SrHfO3 (010) covered by tetragonal YSi2 (001); r2SCAN+rVV10 (remark: this method failed a lab check: work of separation); work of separation W_sep: 1.28 J m⁻²
L10 CoNi(100) surface; r²SCAN; electron work function: 4.5 eV
Ge0.9375Sn0.0625/Al0.4375Ga0.5625As on GaAs(110); HSE06 with spin–orbit coupling; valence band step from Al0.4375Ga0.5625As to Ge0.9375Sn0.0625: 1.02 eV; calculated band gap Eg of Ge0.9375Sn0.0625: 0.483 eV; calculated band gap Eg of Al0.4375Ga0.5625As: 1.92 eV
W2B (001) covered by Ir (100); r2SCAN+rVV10; work of separation W_sep: 7.50 J m⁻²; minimum atom–atom distance between film and substrate: 2.59 Å; work function difference (Ir minus W2B): 0.563 eV
I-42m Ag2ZnSnS4(001) on P63/mmc WSe2(0001); r2SCAN+rVV10; work of separation W_sep: 0.373 J m⁻²; minimum atom–atom distance between film and substrate: 2.77 Å; interface dipole (ID): 0.459 eV
Pnma SrZrO3(010) on P4mm BaTiO3(100); r2SCAN+rVV10 with HSE06 band edges; valence band step from BaTiO3 to SrZrO3: -0.485 eV; conduction band step from BaTiO3 to SrZrO3: 1.53 eV
β-zirconium monosilicide in Cmcm, partner: Al(001); r²SCAN; r2SCAN work of adhesion to Al(001): 2.78 J m⁻²
In0.75Al0.1875Ga0.0625As/Al0.875Ga0.125As0.125Sb0.875 heterostructure grown on In0.875Al0.125As(001); HSE06 with spin–orbit coupling; conduction band step from In0.75Al0.1875Ga0.0625As to Al0.875Ga0.125As0.125Sb0.875: 1.06 eV; valence band step from Al0.875Ga0.125As0.125Sb0.875 to In0.75Al0.1875Ga0.0625As: -0.333 eV; calculated band gap Eg of In0.75Al0.1875Ga0.0625As: 0.651 eV; calculated band gap Eg of Al0.875Ga0.125As0.125Sb0.875: 1.37 eV
BaTe (100) covered by LiBr (100); r2SCAN+rVV10; work of separation W_sep: 0.299 J m⁻²; minimum atom–atom distance between film and substrate: 2.88 Å; interface dipole (ID): 0.627 eV
MgF2 (101)/SrSb2O6 (11-20) stack; r2SCAN+rVV10 with HSE06 band edges; valence band step from SrSb2O6 to MgF2: -0.985 eV; conduction band step from SrSb2O6 to MgF2: 3.79 eV
KNbO3/SrZr0.75Ti0.25O3 heterostructure grown on KTa0.5Nb0.5O3(001); a dielectric-dependent hybrid with spin–orbit coupling; valence band step from SrZr0.75Ti0.25O3 to KNbO3: 0.256 eV; calculated band gap Eg of KNbO3: 2.90 eV; calculated band gap Eg of SrZr0.75Ti0.25O3: 4.87 eV
ML BiOBr contacted by TiS2; r2SCAN+rVV10; rigid work of separation: 0.220 J m⁻²; interface distance d: 3.32 Å; WF of the contact: 5.97 eV; vacuum level (VL) shift due to the added sheet: -0.116 eV
Tl2Cu2ZrTiTe6 in C2/m; r²SCAN; enthalpy of formation: -0.6 eV/atom
MgO2H2 (0001) covered by Ta2C (0001), lattice match 2; r2SCAN+rVV10 (remark: this method failed a lab check: work of separation); work of separation W_sep: 0.646 J m⁻²
Pm-3m TmIn3(111) on P-3m1 SrZn2P2(0001); r2SCAN+rVV10 with HSE06 band edges (remark: this method failed a lab check: a barrier's change between two metals on one substrate; 4f levels left out); n-type Schottky barrier: 0.720 eV; p-type Schottky barrier: 0.726 eV
CsS (011) covered by SrO (100); r2SCAN+rVV10; work of separation W_sep: 0.283 J m⁻²; minimum atom–atom distance between film and substrate: 3.09 Å; interface dipole (ID): 0.849 eV
CdSe/In0.5Al0.5As heterostructure grown on CdS0.5625Se0.4375(110); HSE06 with spin–orbit coupling; valence band step from In0.5Al0.5As to CdSe: -0.583 eV; calculated band gap Eg of CdSe: 1.35 eV; calculated band gap Eg of In0.5Al0.5As: 1.18 eV
Ba3GeO (010)/SiS2 (010) stack; r2SCAN+rVV10 with HSE06 band edges; valence band step from SiS2 to Ba3GeO: 3.23 eV; conduction band step from SiS2 to Ba3GeO: -0.0696 eV
V5Si3/SiGe (110) Schottky contact; r²SCAN; γ_int: 1.64 J m⁻²
I41/amd YSi2(101) on P63mc AlN(10-10); r2SCAN+rVV10; minimum atom–atom distance between film and substrate: 1.80 Å; interface dipole (ID): 1.28 eV
monoclinic Ga2O3 (100) covered by MgF2 (100); r2SCAN+rVV10; work of separation W_sep: 0.734 J m⁻²; minimum atom–atom distance between film and substrate: 1.95 Å; interface dipole (ID): 1.20 eV
Cu (100) on a SnF4 (001) substrate, lattice match 2; r2SCAN+rVV10 with HSE06 band edges (remark: this method failed a lab check: a barrier's change between two metals on one substrate); n-type Schottky barrier: 0.00867 eV; p-type Schottky barrier: 5.53 eV
ML GeS contacted by ZrSiSe; r2SCAN+rVV10 with HSE06 band edges (remark: this method failed a lab check: a barrier's change between two contacts, against spectra); n-type Schottky barrier: 1.57 eV; p-type Schottky barrier: 0.826 eV
TaW4(013) surface in C2/m; r²SCAN; surface energy γ: 3.6 J m⁻²
AlF3 (01-12) covered by GaF3 (01-12); r2SCAN+rVV10; work of separation W_sep: 2.17 J m⁻²; minimum atom–atom distance between film and substrate: 1.81 Å; interface dipole (ID): -0.422 eV
Mg on amorphous SiO2; r²SCAN (remark: a learned potential made the glass); effective work function (EWF): 3.36 eV; vacuum WF of the gate electrode with the dielectric removed: 3.58 eV
2L-Ga2Te5; r2SCAN+rVV10 (remark: this method failed a lab check: work of separation); ideal work of separation: 0.282 J m⁻²
BaS (100)/cubic CdS (110) stack; r2SCAN+rVV10 with HSE06 band edges; valence band step from CdS to BaS: -0.197 eV; conduction band step from CdS to BaS: 0.759 eV
Zr2W3Al in Amm2; r²SCAN; magnetization M: 0.0 μB/atom
YNiAl in P-62m; r²SCAN; modulus of elasticity in shear: 36 GPa; modulus of elasticity: 97 GPa
Mo2B (101) on a BAs (110) substrate; r2SCAN+rVV10 with HSE06 band edges (remark: this method failed a lab check: a barrier's change between two metals on one substrate); n-type Schottky barrier: 1.30 eV; p-type Schottky barrier: 0.458 eV
SrTiO3 (100) covered by VN (100); r2SCAN+rVV10; minimum atom–atom distance between film and substrate: 2.02 Å; interface dipole (ID): -0.292 eV